DFT results

Q: What does HSE06 ΔSCF on r²SCAN+rVV10 geometries give for a surface In atom (bonded to 5 O, and to O of the adsorbate; 1.0 Å below the adsorbate-free surface's top heavy atom; one of 3 alike) beside reacted H2O2 (split into HO2 (on In) and H (on O)) on bare bixbyite In2O3(111) (coverage 0.56 per nm²) (remark: its calibration, in a metal, may not carry over; other products may be lower)?
A: The binding energy E$_{b}$ of the indium 3d5/2 level with respect to the vacuum level of the surface without adsorbates (calibrated to one measured line) is 449.62 eV.